Compound	Case	Method	Remark	Result
regular Si-Si bond with an added S atom near the Si₄O₅N₂/Si(001) interface	z = 0.1 Å into amorphous Si₄O₅N₂, with z = 0 at interface 2	HISS	one site in one model; a lower state of another sort isn't counted; the passivant doesn't stay bonded at the defect; includes a wider rearrangement of the stack; not checked against measurements	Eb(S) at constant q = 0 (vs. free S atom, Eb > 0 means bound) 3.52 eV; BE relative to gas-phase atomic S (EF − EV = 0 in Si, positive = favorable binding) 3.52 eV; S binding energy with respect to the isolated atom, Fermi energy at the centre of the Si band gap (positive if binding is favourable) 3.52 eV; energy required to remove S as a free atom with EF at the bottom of the Si conduction band 3.52 eV
oxygen vacancy with incorporated sulfur near the interface of amorphous SiO₂ on amorphous InGaZnO₄, model 2	z = 0.4 Å into amorphous SiO₂, with z = 0 at interface 1	r2SCAN	one site in one model; includes a wider rearrangement of the stack; the defect moves or rebonds away from this site; not checked against measurements	Eb(S) at constant q = +2 (vs. free S atom, Eb > 0 means bound) 3.45 eV; energy released on binding a free S atom, with the Fermi level at the valence-band maximum of amorphous InGaZnO₄ 3.45 eV